DFT-r2SCAN gives Li2CoW2O8 (P-1) a formation energy of -2.23 eV atom⁻¹.
r²SCAN+rVV10 gives ordered Cs0.5K0.5H (P4/nmm, tetragonal) a formation energy of -0.24 eV atom⁻¹.
DFT-r2SCAN predicts that RbNaCoO(PO4) (P21/m, monoclinic) has a formation energy of -2.06 eV atom⁻¹.
DFT-r2SCAN predicts that HfZr4Sb4 (P-31m, trigonal) has a formation energy of -0.72 eV atom⁻¹.
DFT-r2SCAN gives Os2SbAsTe2 (P21) a formation energy of -0.10 eV atom⁻¹.
DFT-HSE06 gives NaCaAs (P-62m, hexagonal) a formation energy of -0.94 eV atom⁻¹.
r²SCAN+rVV10 gives CsLiZnS2 (P222, orthorhombic) a formation energy of -1.36 eV atom⁻¹.
DFT-r2SCAN predicts that Mn2NiAs (Cmcm) has a formation energy of -0.34 eV atom⁻¹.